Simulation summary

With LDA, we obtain for matlockite-type SrFI (remark: doubtful) a hole mass (harmonic mean over directions) of 0.790 m_e.

With LDA, we obtain for zinc-blende BP (F-43m, cubic) (under 4 GPa pressure) a hole mass (harmonic mean over directions) of 0.285 m_e.